Simulation summary

the (11$\bar{2}$0) RuIr surface (P$\bar{6}$m2) (9.5 Å film) was studied in DFT (PBEsol), where its electronic DOS in a window of about ±0.2 eV centered on the Fermi energy equals 1.375 states/eV per atom.
the (010) beta-ZrSi surface (19.9 Å film) was studied in DFT (PBE), where its electronic DOS in a window of about ±0.2 eV centered on the Fermi energy equals 0.584 states/eV per atom.
Within DFT (PBE), the (110) alpha-Fe surface (5.9 Å film) is found to have an electronic DOS in a window of about ±0.2 eV centered on the Fermi energy of 1.087 states/eV per atom, a degree of spin polarisation around E$_F$ of -27.44 % and a largest single-site spin moment (m$_{max}$) of 2.579 Bohr magnetons.
Within optB88-vdW, the (100) ordered Hf$_{0.5}$Zr$_{0.5}$Ge surface (Pmmn) (6.0 Å film) is found to have an electronic DOS in a window of about ±0.2 eV centered on the Fermi energy of 0.750 states/eV per atom.